With TASK, we obtain for a near-interface Fe_In defect in a-Al2O3/In2O3(001) (bixbyite) (3.7 Å into the bixbyite In2O3 from interface 1) (remark: one site in one model; shallow levels aren't counted) a stable charge with the Fermi level at the VBM of bixbyite In2O3 of 1 e and a stable charge with the Fermi level at the CBM of bixbyite In2O3 of 0.00 e.